Computed values

Compound; System; Functional; Shortest distance from the molecule's N to the surface's Ru [Å]; Shortest distance from the molecule's C to the surface's Ru [Å]; Percentage elongation of the most stretched C-N bond of the adsorbate [%]; net Bader charge of the adsorbed molecule [e]
bare (0001) face of ruthenium; pentanenitrile adsorbed, surface cell area 1.01 nm²; r2SCAN+rVV10; 2.03; 2.16; 16; -0.85